DFT results

O impurity in a Σ3(110) twist boundary of BCC Mo, 1.19 solutes per nm² of boundary
functional: PBEsol
remark: the same calculation in r2SCAN missed its lab check
segregation energy from its most stable site in bulk Mo (negative if bound) (most stable site): -1.41 eV